DFT results

Q: What does r2SCAN meta-GGA give for a tin/c-BN(110) stack?
A: The interface energy per unit area is 3.33 J/m2.

Q: What does r2SCAN meta-GGA give for a Pt₃In/zinc oxide (101̄0) stack?
A: The interface energy per unit area is 1.05 J/m2.

Q: What does r2SCAN meta-GGA give for RhAs on AlGaN2(10-10)?
A: The interface energy per unit area is 1.95 J/m2.

Task: estimate the r2SCAN meta-GGA result for NbCr2 on Si(111).
Answer: interface energy per unit area 0.21 J/m2

Task: estimate the r2SCAN meta-GGA result for a tungsten disilicide/AlGaAs₂(001) stack.
Answer: interface energy per unit area 2.33 J/m2

Q: What does r2SCAN meta-GGA give for VPt3 on InGaP2(001)?
A: The interface energy per unit area is 0.31 J/m2.

Q: What does r2SCAN meta-GGA give for a MgCu₂/AlGaN₂(101̄0) stack?
A: The interface energy per unit area is 1.22 J/m2.

Task: estimate the r2SCAN meta-GGA result for a V₂Ga₅/6H-SiC(0001) stack.
Answer: interface energy per unit area 1.74 J/m2

Q: What does r2SCAN meta-GGA give for a tungsten diboride/AlGaN₂(0001) stack?
A: The interface energy per unit area is 1.23 J/m2.

Task: estimate the r2SCAN meta-GGA result for a cobalt disilicide/silicon(001) stack, with segregated Er.
Answer: interface energy per unit area 0.77 J/m2

Q: What does r2SCAN meta-GGA give for an yttrium monoselenide/3C-SiC(110) stack?
A: The interface energy per unit area is 1.94 J/m2.

Q: What does r2SCAN meta-GGA give for a palladium silicide/indium phosphide (001) stack?
A: The interface energy per unit area is 0.80 J/m2.

Q: What does r2SCAN meta-GGA give for CaAu5 on 3C-SiC(110)?
A: The interface energy per unit area is 1.90 J/m2.

Q: What does r2SCAN meta-GGA give for YCu2 on SiGe(110)?
A: The interface energy per unit area is -0.44 J/m2.

Task: estimate the r2SCAN meta-GGA result for LaPd5 on GaAs(001).
Answer: interface energy per unit area -0.08 J/m2

Q: What does r2SCAN meta-GGA give for an iron tetraboride/O-terminated diamond(001) stack?
A: The interface energy per unit area is -0.82 J/m2.